First-principles data

crystal, space group, method, result
YAg₂Zn₅, Immm, DFT-r2SCAN, states at the Fermi level 0.36 per eV per atom
ZrTi2Nb, Pmma, DFT-r2SCAN, field gradient Vzz (Zr) 3.14 ×10²¹ V/m²; field gradient's asymmetry (Zr) 0.20; quadrupole coupling size (Zr) 13.4 MHz; highest NQR line (Zr) 3.98 MHz; field gradient Vzz (Ti) -1.06 ×10²¹ V/m²; field gradient's asymmetry (Ti) 0.58
Ag₈Se, I4/mmm, DFT-r2SCAN, permittivity at 633 nm (ε1) -7.9; permittivity at 633 nm (ε2) 18
K3LuSb2O6, P-3m1, DFT-r2SCAN, mean Bader basin volume (K) 19.1 Å³; mean Bader basin volume (Lu) 11.8 Å³; mean Bader basin volume (Sb) 26.0 Å³; mean Bader basin volume (O) 16.4 Å³